Computed values

At the vdW-DF-cx level, a neutral Nb-on-Ti antisite (site 4 of 5) in Ti5NbC2N4 (space group P3m1) (48-atom cell) (remark: doubtful: the cells may differ in a second way, such as a distortion that only some of them made, so their differences needn't come from the stated change) shows a density of states within about 0.4 eV of the Fermi level of 0.330 states/eV per atom.
According to PBEsol, a neutral missing Tl atom in cubic CaTl3 (space group Pm-3m) (cell size N_atoms = 32) (remark: doubtful) has a density of states within about 0.4 eV of the Fermi level of 0.599 states/eV per atom.
At the r2SCAN level, a neutral missing Rh atom (site 2 of 2) in trigonal Ba2Rh (space group P-3m1) (cell size N_atoms = 36) shows a density of states within about 0.4 eV of the Fermi level of 0.642 states/eV per atom.
At the PBEsol level, Pt4PdAu (space group P4/mmm) shows a formation energy of 0.01 eV/atom.
At the LDA level, a neutral missing Ag atom (site 1 of 7) in orthorhombic Ag14GaSn (space group Amm2) (cell size N_atoms = 32) shows a density of states within about 0.4 eV of the Fermi level of 0.303 states/eV per atom.
At the N12 level, triclinic Hf2Zr4S3 (space group P-1) shows a formation energy of -1.05 eV/atom.
At the PBEsol level, N substituting for O (3-fold site) in CaPt2AuO6 (space group C2/m) (1 in 18) shows a substitution energy of 1.93 eV.
According to HSE06, tetragonal YScN2 (space group I41/amd) has a mean electron effective mass of 0.24 m_e.
At the r2SCAN level, MgCd4S5 (space group I-4m2) shows a hole mass (harmonic mean over directions) of 0.467 m_e.
At the HISS+SOC level, a trigonal CsTiO6I(11-20) slab (space group P312) (d_slab = 10.4 Å) shows a calculated band gap of 4.76 eV.
At the optB88-vdW level, the (11-20) surface of YZrHCl (space group R3m) (7.0 Å film) shows an ionization energy of 3.09 eV.
At the N12 level, a rhombohedral ordered Hg0.6Zn0.4Te(11-20) slab (space group R3m) (d_slab = 6.7 Å) (remark: doubtful: it includes the strain energy of another functional's geometry) shows a surface energy of 0.12 J/m2.